Calculated properties

formula; symmetry; case; functional; remark; result
ScAlN2; I41/amd; +1.5% biaxial strain in the (001) plane; r²SCAN; -; "energy relative to the unstrained cell 5.096 meV/atom; mean in-plane stress, positive in tension 5.551 GPa"
Mg2CaEuSr2; I4/mmm; -; MACE-MPA-0 (machine-learned potential); not the ground state; bulk modulus 16 GPa
NiCo3La4Ca2; Cm; -; vdW-DF-cx; doubtful: it includes the strain energy of another functional's geometry; energy of mixing from CaLa2Ni2 and CaLa2Co2 in the Cmmm structure -3.612 meV/atom
NiPdLa2Sb2; P-6m2; -; GGA-PBEsol; -; formation energy -0.99 eV/atom